Simulation summary

When AlCoCu2O4 (space group P2/m) is calculated with DFT-r2SCAN, the formation energy is -1.7 eV/atom.